Calculated properties

compound & case & functional & remark & electric quadrupole coupling constant C_Q of the O-17 nucleus [MHz] & EFG tensor asymmetry \\
\hline
InGaZnO$_{4}$ in a low-density amorphous state at 5.24 g/cm³ & O atom (bonded to 3 In and 1 Ga; 3.41 Å from the defect) at an O vacancy holding one H (charge -1; as H on metal; the missing O was bonded to 2 In and 1 Ga; nearest metals In at 1.6 Å, In at 2.0 Å, In at 2.9 Å, In at 3.5 Å and Ga at 3.5 Å) & DFT (r2SCAN) & such values missed their lab check; a learned potential made the glass; metals trap two of the electrons, and in HSE06 such forms are almost never as stable as charge +1 & -3.24 & 0.81 \\